Calculated properties

Within r2SCAN, an O atom (bonded to 3 In and 1 Ga; 2.76 Å from the defect) at an O vacancy holding one H (charge +1; as H on metal; the missing O was bonded to 2 In and 2 Ga; nearest metals Ga at 1.6 Å, In at 2.2 Å, In at 2.3 Å, Ga at 2.6 Å and Ga at 3.6 Å) in amorphous In-Ga oxide (In:Ga = 1:1) (remark: not checked against measurements; a learned potential made the glass; without the cell's charged background, about 0.2 eV higher per unit of positive charge; with the core hole its sign may differ) is found to have an initial-state O 1s core-level binding energy shift relative to the O average in the defect-free film of -0.27 eV and an initial-state oxygen 1s core-electron binding energy minus that of the same atom without the defect of 0.19 eV.